Formula; Space group; System; Functional; Remark; Relative energy vs. the R3 ordering with 75% heteroatomic pairs [meV per atom]
AlScGa2O6; R3, rhombohedral; R3 ordered phase, 88% dissimilar pairs; LDA; doubtful: it includes the strain energy of another functional's geometry; 5.111
AlGaIn2S6; R3, rhombohedral; R3 ordered phase, 12% dissimilar pairs; revPBE+D3(BJ); doubtful: it includes the strain energy of another functional's geometry; 1.352